First-principles data

At the r²SCAN+rVV10 level, 4H-stannic sulfide shows a second-order elastic constant C11 of 135 GPa, a second-order elastic constant C12 of 35.8 GPa, a second-order elastic constant C13 of 11.0 GPa, a second-order elastic constant C33 of 28.4 GPa and a second-order elastic constant C44 of 9.6 GPa.
At the r²SCAN+rVV10 level, CdBi2 (space group I4122) shows a second-order elastic constant C11 of 33.4 GPa, a second-order elastic constant C12 of 32.2 GPa, a second-order elastic constant C13 of 27.7 GPa, a second-order elastic constant C33 of 52.6 GPa, a second-order elastic constant C44 of 17.7 GPa and a second-order elastic constant C66 of 23.4 GPa.
According to r²SCAN+U, LaCrSeO6 (space group P-31c) has a second-order elastic constant C11 of 279 GPa, a second-order elastic constant C12 of 133 GPa, a second-order elastic constant C13 of 99.4 GPa, a second-order elastic constant C33 of 209 GPa, a second-order elastic constant C44 of 62.0 GPa and a second-order elastic constant C15 of 29.4 GPa.
According to r²SCAN+U, AlWO4 (space group P21/c) has a second-order elastic constant C46 of -26.8 GPa.
At the DFT-r2SCAN level, NbNiRu (space group Amm2) shows a second-order elastic constant C11 of 350 GPa, a second-order elastic constant C12 of 206 GPa, a second-order elastic constant C13 of 205 GPa, a second-order elastic constant C22 of 322 GPa, a second-order elastic constant C23 of 186 GPa and a second-order elastic constant C33 of 334 GPa.
According to DFT-r2SCAN, Hf4Zn2In5 (space group P2/m) has a second-order elastic constant C46 of 6.0 GPa.
At the r²SCAN+rVV10 level, Ba2BiAs (space group Cmcm) shows a second-order elastic constant C44 of 14.5 GPa, a second-order elastic constant C55 of 15.2 GPa and a second-order elastic constant C66 of 9.7 GPa.
According to r²SCAN+rVV10, TaNi2Te2Se (space group P21/m) has a second-order elastic constant C11 of 33.1 GPa, a second-order elastic constant C12 of 25.8 GPa, a second-order elastic constant C13 of 20.3 GPa, a second-order elastic constant C22 of 86.9 GPa, a second-order elastic constant C23 of 37.7 GPa and a second-order elastic constant C33 of 97.0 GPa.